film of face-centered cubic Pb(111) on rhombohedral KNdTe$_{2}$(0001)
functional: r2SCAN+rVV10
shortest distance across the interface: 3.56 Å
interface dipole potential: 1.42 eV

Fm-3m Al(111) on Pnma SrCaSi(001)
functional: r2SCAN+rVV10
shortest distance across the interface: 2.47 Å
interface dipole potential: 1.57 eV

film of cubic YH$_{2}$(111) on wurtzite-stannite Cu$_{2}$CdSiS$_{4}$(010)
functional: r2SCAN+rVV10
shortest distance across the interface: 1.63 Å
interface dipole potential: -0.697 eV

film of trigonal Ta$_{2}$C(0001) on half-Heusler YPtSb(110)
functional: r2SCAN+rVV10
shortest distance across the interface: 2.63 Å
interface dipole potential: 1.47 eV

film of face-centered cubic Pt(111) on wurtzite-stannite Cu$_{2}$CdSiS$_{4}$(010)
functional: r2SCAN+rVV10
shortest distance across the interface: 2.30 Å
interface dipole potential: 0.709 eV

film of AlB2-type ThNi$_{2}$(10-10) on orthorhombic Li$_{2}$PdO$_{2}$(001)
functional: r2SCAN+rVV10
shortest distance across the interface: 1.83 Å
interface dipole potential: 1.36 eV

film of tetragonal Zr$_{2}$Ni(110) on hexagonal MoSe$_{2}$(0001)
functional: r2SCAN+rVV10
shortest distance across the interface: 2.68 Å
interface dipole potential: -1.02 eV

film of cubic YP(100) on cubic RbF(100)
functional: r2SCAN+rVV10
shortest distance across the interface: 2.53 Å
interface dipole potential: 3.80 eV

film of cubic TiN(100) on cubic HfO$_{2}$(110), coincidence cell 2
functional: r2SCAN+rVV10
shortest distance across the interface: 2.01 Å
interface dipole potential: 0.363 eV

film of orthorhombic LaInO$_{3}$(110) on hexagonal WSe$_{2}$(0001)
functional: r2SCAN+rVV10
shortest distance across the interface: 3.01 Å
interface dipole potential: 0.0841 eV

film of B2 TmTl(100) on tetragonal WO$_{3}$(001)
functional: r2SCAN+rVV10
shortest distance across the interface: 2.14 Å
interface dipole potential: -2.34 eV

film of orthorhombic Nb$_{3}$B$_{4}$(001) on tetragonal Ba$_{3}$SiO$_{5}$(001)
functional: r2SCAN+rVV10
shortest distance across the interface: 1.87 Å
interface dipole potential: 3.61 eV

film of face-centered cubic Au(111) on rhombohedral B$_{6}$As(0001)
functional: r2SCAN+rVV10
shortest distance across the interface: 2.11 Å
interface dipole potential: -0.0398 eV

P21/m MoTe2(001) on P63/mmc MoSe2(0001)
functional: r2SCAN+rVV10
shortest distance across the interface: 3.63 Å
interface dipole potential: -0.0521 eV

film of tetragonal Pt$_{2}$Si(101) on monoclinic AlNbO$_{4}$(20-1), coincidence cell 3
functional: r2SCAN+rVV10
shortest distance across the interface: 2.20 Å
interface dipole potential: 0.443 eV

film of orthorhombic Cu$_{3}$Sn(100) on rhombohedral ScBO$_{3}$(10-11)
functional: r2SCAN+rVV10
shortest distance across the interface: 2.21 Å
interface dipole potential: 0.590 eV

film of fcc Cu(100) on tetragonal Ca$_{4}$As$_{2}$O(001)
functional: r2SCAN+rVV10
shortest distance across the interface: 2.52 Å
interface dipole potential: 2.11 eV

film of cubic CoSi$_{2}$(110) on cubic SiGe(110), coincidence cell 2
functional: r2SCAN+rVV10
shortest distance across the interface: 2.27 Å
interface dipole potential: 0.0402 eV

film of TaN(11-20) [P-6m2] on β-BaO$_{2}$H$_{2}$(001)
functional: r2SCAN+rVV10
shortest distance across the interface: 1.95 Å
interface dipole potential: 4.30 eV

P42/mnm RuO2(101) on P42/mnm MgF2(101), fit 2
functional: r2SCAN+rVV10
shortest distance across the interface: 2.07 Å
interface dipole potential: -0.426 eV

film of cubic ZrIr$_{3}$(110) on pyrochlore-type La$_{2}$Zr$_{2}$O$_{7}$(110)
functional: r2SCAN+rVV10
shortest distance across the interface: 2.05 Å
interface dipole potential: 0.810 eV

Fm-3m Pt(100) on R-3m CaCN2(01-12)
functional: r2SCAN+rVV10
shortest distance across the interface: 2.09 Å
interface dipole potential: 2.38 eV

P6422 TaSi2(10-10) on Cc Cu2SiSe3(010)
functional: r2SCAN+rVV10
shortest distance across the interface: 2.28 Å
interface dipole potential: -1.07 eV

Fm-3m Co2MnSi(111) on Fm-3m Co2MnAl(111), fit 2
functional: r2SCAN+rVV10
shortest distance across the interface: 2.38 Å
Φ(film) − Φ(substrate): -0.210 eV